DFT results

compound & symmetry & case & method & remark & bulk modulus [GPa] \\
\hline
TaRbCl$_6$ & #12 & - & GGA-PBEsol & doubtful: it relaxed to a cell whose proportions differ from the given one's by over 8% & 11 \\
MoCo5 & Cmmm & on the lattice of FeCo5 & MACE-MPA-0 (machine-learned potential) & - & 246 \\
Zn$_2$Ni$_4$Y$_2$La & #12 & - & MACE-MPA-0 (machine-learned potential) & - & 82 \\
Hf5Sb4 & P63/mcm & - & MACE-MPA-0 (machine-learned potential) & - & 115 \\
AgNaSe & #67 & - & MACE-MPA-0 (machine-learned potential) & doubtful: it relaxed to a cell whose proportions differ from the given one's by over 8% & 24 \\
cesium tetrachloromanganate(II) & #139 & - & HSE06 & not the ground state & 18 \\
ZnCd$_2$Se$_2$Te & #156 & - & Stillinger-Weber (force field) & - & 54 \\
ZrRu6Si5 & Cmmm & - & PET-OMat-S (machine-learned potential) & - & 232 \\
Pt$_4$CoMn$_3$ & #12 & - & PET-OMat-S (machine-learned potential) & not the ground state & 145 \\
LaGeNO$_2$ & #51 & - & MACE-MPA-0 (machine-learned potential) & - & 165 \\
AlInSe$_2$ & #8 & - & GGA-PBEsol & - & 24 \\
MgCaLi$_2$Br$_6$ & #146 & - & SevenNet-l3i5 (machine-learned potential) & - & 25 \\
B$_7$As$_3$Sb$_4$ & #146 & - & PET-MAD-S 1.6 (machine-learned potential) & - & 116 \\
CdZr$_4$C$_2$As & #187 & - & SevenNet-0 (machine-learned potential) & - & 130 \\
kesterite copper zinc silicon sulfide & #82 & - & PET-MAD-S 1.6 (machine-learned potential) & - & 80 \\
L12 Co$_3$Pt & - & - & EAM (force field) & - & 193 \\
Pd$_5$Zr$_3$ & #123 & - & GGA-PBEsol & - & 167 \\
ZnNi$_7$ & #225 & - & MACE-MPA-0 (machine-learned potential) & - & 189 \\
Re$_4$S$_2$Te$_3$Se$_3$ & #6 & - & r2SCAN+rVV10 & - & 50 \\
Pb$_3$FeMn$_2$ & #65 & - & GGA-PBEsol & - & 90 \\
In$_2$CF$_2$ & #164 & - & GGA-PBEsol & - & 113 \\
Al$_2$PdCaGe & #107 & - & SevenNet-0 (machine-learned potential) & - & 71 \\
PdKCsSi$_2$ & #156 & in the unit cell of CsRbPdSi$_2$ & LDA & - & 20 \\
Cu$_3$MoSe$_4$ & #215 & - & LDA & - & 41 \\
Al$_3$AgNi$_8$ & #187 & - & PET-OMat-S (machine-learned potential) & - & 164 \\
VHf$_5$C$_6$ & #12 & - & PET-OMAD-S (machine-learned potential) & - & 238 \\
Cu2Au3Sn & Cmmm & - & GGA-PBEsol & - & 141 \\
NaLiGaSbS4 & P2/m & - & PET-OMAD-S (machine-learned potential) & - & 48 \\
rhombohedral NiLa2MnO6 & R-3 & - & r²SCAN & - & 182 \\
Nd2Ru2Al2C & C2/m & - & PET-OMat-S (machine-learned potential) & - & 92 \\
SnCoCuSe$_4$ & #74 & - & r²SCAN & - & 79 \\
Zr4SnC2Se & P-6m2 & - & SevenNet-l3i5 (machine-learned potential) & - & 143 \\